Computed values

Be2Cr2Ni [#139]
functional: r²SCAN
enthalpy of formation: -0.09 eV atom⁻¹

B2Ga2MgO7 [#5]
functional: HSE06
enthalpy of formation: -2.33 eV atom⁻¹

ClKO4Os [#216]
functional: r2SCAN+rVV10
enthalpy of formation: -1.35 eV atom⁻¹

Au2Pt3Rb2 [#166]
functional: r²SCAN
enthalpy of formation: -0.07 eV atom⁻¹

Cs2PtO2 [Immm]
functional: r2SCAN+rVV10
enthalpy of formation: -1.16 eV atom⁻¹

F6MnPd [#225]
functional: HSE06
enthalpy of formation: -2.04 eV atom⁻¹

HMn2 [#164]
functional: PBE
enthalpy of formation: -0.04 eV atom⁻¹

Mn7O10V2 [#2]
functional: r2SCAN+U
enthalpy of formation: -2.08 eV atom⁻¹

Sr2BN2F [Pnma]
functional: r²SCAN
enthalpy of formation: -2.04 eV atom⁻¹

BaIrMnO6 [#149]
functional: r2SCAN+U
enthalpy of formation: -1.80 eV atom⁻¹

B2CeRe [#62]
functional: r²SCAN
enthalpy of formation: -0.49 eV atom⁻¹

KMo2O6 [#83]
functional: r²SCAN
enthalpy of formation: -2.19 eV atom⁻¹